Computed values

Calculations on out-diffusion of oxygen at the (111) face of copper (O overlayer of areal density 5.9 nm⁻² (3 atoms per cell), most weakly held atom rising from its optimal site 2.15 to 4.3 Å beneath the surface to its optimal site no more than 2.15 Å beneath it, remainder left adsorbed) with rev-vdW-DF2 + harmonic transition-state theory (remark: not checked against measurements; metastable, as a structure with another adatom moved lies lower; a lower minimum on the inner side makes the barrier from there higher; the saddle leads to a state with another adatom moved) yield a log₁₀(k/s⁻¹) at 200 °C of 7.6, a log₁₀(k/s⁻¹) at 300 °C of 8.5 and a log₁₀(k/s⁻¹) at 400 °C of 9.1.
With r2SCAN on r2SCAN+rVV10 geometries, we obtain for a surface O atom (bonded to 3 Hf, and to Ti of the adsorbate; 1.1 Å below the adsorbate-free surface's top heavy atom) beside the adsorbed product of the step Ti(OiPr)4 → Ti(OiPr)3* + OiPr* on clean monoclinic HfO2(-111) surface (at a coverage of 0.76/nm²) (remark: the product may have lower forms) a ground-state q_Bader(O) of -1.32 e and a Bader charge on O in the core-hole state, including the charge of the hole of -0.82 e.
Calculations on Zn substituting for Ti in amorphous TiB2 (sample mean, one value per site) with r²SCAN (remark: not checked against measurements; a learned potential made the glass; some hops differ from the host atom's; sites were chosen for an easy hop of the host's atom) yield a binding energy with an adjacent titanium vacancy, positive when binding is favorable of 0.10 eV and a Q − Q_self for the vacancy hop, with Ti as the self-diffusing atom (barrier difference less binding) of -1.28 eV.
Calculations on the reaction Mo((CH3)3CN)2(N(CH3)2)2* → Mo((CH3)3CN)2(N(CH3)2)* + N(CH3)2* on Si-terminated tetragonal MoSi2(112) precovered with 1.8 (CH3)3CN per nm² (supercell area of 1.65 nm²) with r2SCAN+rVV10//rev-vdW-DF2 (remark: the same calculation in rev-vdW-DF2 missed its lab check on clean surfaces' barriers; the barrier may be far too high, as the path may not begin at the reactant's lowest pose; the surface itself rearranges; the layer rearranges into a higher form than its reference, and a lower one may exist) yield an apparent activation energy relative to the gas-phase reactant of -1.11 eV.
Calculations on a surface C atom (bonded to 3 H, and to S of the adsorbate; 0.8 Å below the adsorbate-free surface's top heavy atom) beside reacted SO2 (turned into CH3O2S (with CH3 from the slab, on Si)) on α-cristobalite SiO2(101) with 2.4 OSiMe3 and 2.4 OH per nm² (coverage 0.61 per nm²) with r2SCAN on r2SCAN+rVV10 geometries (remark: one of several forms of this termination; other products may be lower) yield a ground-state q_Bader(C) of -0.23 e and a Bader charge on C in the core-hole state, including the charge of the hole of -1.17 e.
With harmonic transition-state theory on rev-vdW-DF2, we obtain for the reaction Ni(dmap)2* → Ni(dmap)* + dmap* on Al-terminated NiAl(100) (dmap: 1-dimethylamino-2-propoxide) (remark: this method missed its lab check on barriers) a log10 of the reverse rate coefficient in s⁻¹ per surface site at 300 °C, for unit coverages of the reacting species of 4.4 and a log10 of the reactive sticking coefficient at 300 °C of 0.0.
With r²SCAN, we obtain for a molybdenum substitutional on silicon in niobium disilicide (P6222, hexagonal) (remark: not checked against measurements) a solution energy of Mo relative to bulk Mo and bulk Si of 2.49 eV.
Calculations on a free-standing (011) film of 6 cation layers cut from polar orthorhombic (Pca21) ZrO2 (polar axis c, bare) with r2SCAN+rVV10 (remark: not checked against measurements; it may have no barrier to the lower form; only metastable) yield an effective coordination number in cation layer 1, counted from the positively polarized surface of 4.5, an effective coordination number in cation layer 2, counted from the positively polarized surface of 6.2, an effective coordination number in cation layer 3, counted from the positively polarized surface of 6.4, an effective coordination number in cation layer 4, counted from the positively polarized surface of 6.6, an effective coordination number in cation layer 5, counted from the positively polarized surface of 6.2 and an effective coordination number in cation layer 6, counted from the positively polarized surface of 5.3.